hexagonal ordered Sn2NTe0.5Se0.5 (P-6m2, hexagonal) by PBEsol (remark: doubtful) -> density of states within about 0.2 eV of the Fermi level 0.403 states/eV per atom